Simulation summary

Task: estimate the r²SCAN+rVV10 result for Pt5Hf4GeS20 (space group C2/m).
Answer: energy above competing phases 33 meV/atom

Q: What does r²SCAN give for rhombohedral CaY₄ReIr₂AlH₂₄ (space group R3m)?
A: The energy above competing phases is 25 meV/atom and the cohesive energy is 3.56 eV/atom.

Task: estimate the r²SCAN result for monoclinic Na₂BaMo₂O₈ (space group C2/c).
Answer: energy above competing phases 40 meV/atom

Q: What does r²SCAN give for rhombohedral AuInO₂ (space group R3̄m) (remark: with spin-orbit coupling)?
A: The energy above competing phases is 37 meV/atom.

Task: estimate the HSE06+D3 result for monoclinic Ga₁₆W₂O₂₄Se₃S (space group Pm).
Answer: energy above competing phases 38 meV/atom

Task: estimate the r²SCAN+rVV10 result for orthorhombic PbZrS₃ (space group Pnma).
Answer: energy above competing phases 33 meV/atom

Task: estimate the r²SCAN+rVV10 result for Sc2PoS2 (space group Immm) (remark: with spin-orbit coupling).
Answer: energy above competing phases 43 meV/atom

Task: estimate the r²SCAN result for AgGeSbSe3 (space group Cc).
Answer: energy above competing phases 30 meV/atom

Q: What does r²SCAN+rVV10 give for CuSbTe2 (space group P3m1) (remark: with spin-orbit coupling)?
A: The energy above competing phases is 42 meV/atom.

Task: estimate the r²SCAN+rVV10 result for orthorhombic ordered Ga₀.₂Al₀.₈P (space group Cmc2₁).
Answer: energy above competing phases 7 meV/atom

Task: estimate the r²SCAN result for tetragonal Bi₄Ta₆Nb₁₃O₁₃ (space group P4mm) (remark: with spin-orbit coupling).
Answer: energy above competing phases 91 meV/atom

Q: What does r²SCAN give for orthorhombic Ba₉Pb₁₆Zr₆Ti₂O₂₅Se₂S₁₄ (space group Fmm2)?
A: The energy above competing phases is 13 meV/atom.

Task: estimate the r²SCAN+rVV10 result for TaNb2Bi (space group P42/mmc) (remark: with spin-orbit coupling).
Answer: energy above competing phases 84 meV/atom

Q: What does r²SCAN give for Be2GeO4 (space group Pc)?
A: The energy above competing phases is 60 meV/atom.

Task: estimate the r²SCAN+rVV10 result for CsGaSnTe4 (space group P4/n).
Answer: energy above competing phases 26 meV/atom

Task: estimate the r²SCAN+rVV10 result for rhombohedral ordered Hg₀.₂₅Cd₀.₇₅Se₂ (space group R3̄) (remark: with spin-orbit coupling).
Answer: energy above competing phases 42 meV/atom

Q: What does r²SCAN give for tetragonal Fe₃Ni (space group P4/mmm)?
A: The energy above competing phases is 42 meV/atom, the cohesive energy is 4.69 eV/atom and the states at Fermi level is 0.64 per eV per atom.

Q: What does r²SCAN give for tetragonal SrCaHgSn (space group P4/nmm)?
A: The energy above competing phases is -2 meV/atom.

Task: estimate the r²SCAN result for TlNi2O4 (space group Fd-3m).
Answer: energy above competing phases 19 meV/atom and states at Fermi level 0.22 per eV per atom

Task: estimate the r²SCAN result for triclinic CdIn₇Ga₂ON₉ (space group P1).
Answer: energy above competing phases 58 meV/atom and cohesive energy 3.77 eV/atom

Task: estimate the r²SCAN result for cubic Cu₂Ag₆Zn₃Si₂ (space group I4̄3m).
Answer: energy above competing phases 86 meV/atom and states at Fermi level 0.19 per eV per atom

Q: What does r²SCAN+rVV10 give for tetragonal CdIn₂GeN₄ (space group I4̄2m)?
A: The energy above competing phases is 12 meV/atom.

Q: What does r²SCAN+rVV10 give for cubic TlLaHg₆Ti₈O₂₄ (space group Pm3̄) (remark: with spin-orbit coupling)?
A: The energy above competing phases is 44 meV/atom.

Task: estimate the r²SCAN+rVV10 result for monoclinic ordered Zr₀.₇₅Ti₀.₂₅O₂ (space group P2₁/c).
Answer: energy above competing phases 35 meV/atom

Q: What does r²SCAN+rVV10 give for orthorhombic YScTe₆ (space group Amm2) (remark: with spin-orbit coupling)?
A: The energy above competing phases is 51 meV/atom.

Q: What does r²SCAN give for rhombohedral Cs₄Pt₃S₅ (space group R3̄)?
A: The energy above competing phases is 35 meV/atom.

Q: What does r²SCAN give for triclinic Cs₂CuVTe₃S (space group P1̄)?
A: The energy above competing phases is 12 meV/atom.

Task: estimate the r²SCAN result for tetragonal NaAg₃Zn₂Si₂Se₈ (space group P4̄).
Answer: energy above competing phases 15 meV/atom

Task: estimate the r²SCAN+rVV10 result for triclinic KGeNbO₅ (space group P1̄).
Answer: energy above competing phases 37 meV/atom

Q: What does r²SCAN+rVV10 give for AgCl (space group P4/nmm)?
A: The energy above competing phases is 47 meV/atom.

Task: estimate the r²SCAN+U result for rhombohedral Cu₃TiTa₃O₁₁ (space group R3̄c).
Answer: energy above competing phases 21 meV/atom

Q: What does HSE06 give for ScTa3O6 (space group P6322) (remark: with spin-orbit coupling)?
A: The energy above competing phases is 35 meV/atom.